gas-phase ion-pair formation e⁻ + WO2Me → W(O)Me⁺ + O⁻ + e⁻ by PBE0-D3(BJ)//ωB97X-D3(BJ) (remark: not checked against measurements) → thermochemical threshold energy at 0 K 13.42 eV
the gas-phase dissociative ionization e⁻ + CuMe → Cu + CH3⁺ + 2 e⁻ by r2SCAN-D4//ωB97X-D3(BJ) (remark: not checked against measurements) → thermochemical threshold energy at 0 K 12.58 eV
the gas-phase dissociative ionization e⁻ + AlCl2(OPh) → AlCl(OPh)⁺ + Cl + 2 e⁻ by B2GP-PLYP-D3(BJ)//ωB97X-D3(BJ) (remark: not checked against measurements) → thermochemical threshold energy at 0 K 12.34 eV
gas-phase dissociative ionization e⁻ + SiH(NHMe) → SiH⁺ + NHMe + 2 e⁻ by CCSD(T)//ωB97X-D3(BJ) (remark: not checked against measurements) → thermochemical threshold energy at 0 K 12.24 eV
gas-phase dissociative electron attachment e⁻ + hfac → CF3C(O)CHCO⁻ + CF3, parent molecule: the neutral radical of the hexafluoroacetylacetonato ligand by PBE0-D3(BJ)//ωB97X-D3(BJ) (remark: not checked against measurements) → thermochemical threshold energy at 0 K -0.38 eV
electron-impact ion-pair formation from gas-phase ZrF₂Cl₂ giving ZrF₂Cl⁺ and Cl⁻ by PBE0-D3(BJ)//ωB97X-D3(BJ) (remark: not checked against measurements) → thermochemical threshold energy at 0 K 9.35 eV
reaction YCl₃(g) + e⁻ → YCl₂⁺(g) + Cl(g) + 2e⁻ by B2GP-PLYP-D3(BJ)//ωB97X-D3(BJ) (remark: not checked against measurements) → thermochemical threshold energy at 0 K 11.86 eV
CHF₂CHCF₃⁻ + H dissociation channel of electron attachment to an isolated CF₃CH₂CHF₂ molecule, parent molecule: 1,1,1,3,3-pentafluoropropane by B2GP-PLYP-D3(BJ)//ωB97X-D3(BJ) (remark: not checked against measurements) → thermochemical threshold energy at 0 K 2.00 eV
the gas-phase dissociative ionization e⁻ + W(OMe)2 → W(OMe)⁺ + OCH3 + 2 e⁻ by CCSD(T)//ωB97X-D3(BJ) (remark: not checked against measurements; a ground state's spin is unsure) → thermochemical threshold energy at 0 K 12.30 eV
gas-phase reaction e + VOBr₂ → VBr₂ + O⁺ + 2e by r2SCAN-D4//ωB97X-D3(BJ) (remark: not checked against measurements) → thermochemical threshold energy at 0 K 19.92 eV
gas-phase dissociative ionization e⁻ + SiMe3(NiPr2) → SiMe3⁺ + NiPr2 + 2 e⁻ by B2GP-PLYP-D3(BJ)//ωB97X-D3(BJ) (remark: not checked against measurements) → thermochemical threshold energy at 0 K 10.08 eV
gas-phase DEA pathway from SnO(OH)₂ to the fragment anion OH⁻ and its neutral counterpart SnO(OH) by B2GP-PLYP-D3(BJ)//ωB97X-D3(BJ) (remark: not checked against measurements) → thermochemical threshold energy at 0 K 1.28 eV